Calculated properties

crystal  symmetry  case  theory  remark  result
AlH(CH3)* → Al(CH3)* + H* on the Al-terminated θ-CuAl2(001) surface  -  -  r2SCAN+rVV10//rev-vdW-DF2  this method puts whole depositions too far uphill  reaction energy with each species adsorbed separately 0.33 eV
tetragonal As2 K1 Rh2  I4/mmm  r²SCAN geometry  r2SCAN  -  Fermi velocity averaged over the Fermi surface 5.86 ×10⁵ m/s